Measurements on InP (zinc blende, F-43m) find an electron affinity of 4.38 eV (300 K). LDA predicts that the (10-10) surface of wurtzite InP (d<sub>slab</sub> = 14.3 Å) has a CBM depth below vacuum of 4.38 eV. r2SCAN predicts that a neutral vacant Ta site (Va<sub>Ta</sub>) in TaNbN<sub>2</sub> (space group No. 44) (pure-element reservoirs, 32-atom supercell) (remark: doubtful: it includes the strain energy of another functional's geometry) has an E<sub>form</sub> of 3.43 eV. HSE06@PBE gives the (001) surface of CsSbO2 (space group C2/c) (7.1 Å film) a computed smallest direct gap of 3.592 eV. PBEsol predicts that the (010) surface of BiSbSTe<sub>2</sub> (space group No. 6) (d<sub>slab</sub> = 10.5 Å) has a CBM depth below vacuum of 4.41 eV. r2SCAN predicts that the (100) surface of tetragonal LaOCl (space group No. 129) (d<sub>slab</sub> = 4.1 Å) has a VBM depth below vacuum of 7.21 eV. LDA predicts that the (10-10) surface of δ′-NbN (d<sub>slab</sub> = 5.2 Å) has an electronic DOS in a window of about ±0.2 eV centered on the Fermi energy of 0.763 states/eV per atom. r2SCAN gives the (010) surface of PbSnS2 (space group Amm2) (6.2 Å film) a surface energy γ of 0.45 J m⁻². optB88-vdW gives Nb<sub>2</sub>Rh<sub>5</sub>Cu<sub>2</sub>Al<sub>5</sub> (space group No. 99) a computed band gap of 0.00 eV. MACE-MPA-0 (machine-learned potential) predicts that Cu<sub>2</sub>SSe (space group No. 156) has an average volume per atom of 18.7 A^3/atom. PBE+D3(BJ) gives a sheet of LaOI (space group No. 129) (1 layer thick) a VBM depth below vacuum of 6.54 eV. AM05 predicts that a substitutional Ge impurity at the P site (Ge<sub>P</sub>) in Na<sub>4</sub>HgP<sub>2</sub> (space group No. 166) (substituted fraction x = 1/8) (remark: doubtful: it includes the strain energy of another functional's geometry) has a substitutional energy of 1.50 eV. LAK gives Pb<sub>3</sub>ZrTi<sub>2</sub>O<sub>9</sub> (space group No. 6) a computed band gap of 2.64 eV. HSE06@PBE predicts that the (11-20) surface of Ge<sub>5</sub>Si (space group No. 156) (film thickness: 8.1 Å, termination: H) has a computed smallest direct gap of 1.828 eV. PBEsol predicts that a neutral Pt vacancy in PtCuAl2 (space group P4/mmm) (32-atom cell) has an average nearest-neighbor outward relaxation at the defect site of -0.022 angstrom and a maximum change in position of a host atom of 0.199 angstrom. vdW-DF predicts that a sheet of Hf<sub>2</sub>VSe<sub>6</sub> (space group No. 12) (2 monolayers) has an E<sub>vac</sub> − E<sub>F</sub> of 5.68 eV. PBE0 gives Al<sub>5</sub>InP<sub>3</sub>As<sub>3</sub> (space group No. 6) (remark: doubtful: it includes the strain energy of another functional's geometry) an enthalpy of mixing ΔH<sub>mix</sub> from the Pm end members In<sub>2</sub>PAs and Al<sub>2</sub>PAs of 11.69 meV per atom.